pristine tantalum (110) substrate, surface Ta atom (bonded to 10 Ta, and to O of the adsorbate; level with the adsorbate-free surface's top heavy atom; one of 2 alike) beside intact adsorbed acetic acid, adsorbate coverage of 0.81 per nm² | PBEsol ΔSCF on r2SCAN+rVV10 geometries (remark: at best metastable, as a reacted form is lower) | Ta 4f7/2 core-level binding energy relative to EF (calibrated against one experimental peak): 22.21 eV | XPS chemical shift of Ta 4f7/2 from the substrate component: 0.64 eV